Simulation summary

| Compound | Case | Theory | Remark | NQCC C_Q for ¹⁷O [MHz] |
|---|---|---|---|---|
| a-InGaZnO4 (low density, 5.24 g/cc) | O atom (bonded to 1 In and 2 Ga; 2.84 Å from the defect) at an O vacancy (charge 0; the missing O was bonded to 2 Ga and 2 Zn; nearest metals Ga at 1.5 Å, Ga at 1.6 Å, Zn at 2.5 Å, Zn at 3.3 Å and Zn at 3.6 Å) | LAK on r²SCAN geometries | such values missed their lab check; a learned potential made the glass | 4.49 |